Calculated properties

DFT (r2SCAN) run on triclinic ordered Cd0.75Hg0.25Se0.25Te0.75 (space group P1), substitutional Ag on the Cd site (site 3 of 3), 1 of 12 replaced finished: cell length a = 4.542 Å, cell length b = 7.895 Å, cell parameter along the c axis = 7.908 Å, average distance from the dopant site to its 4 nearest neighbors = 2.727 Å, ΔV/V (per-atom volumes) = -0.809 %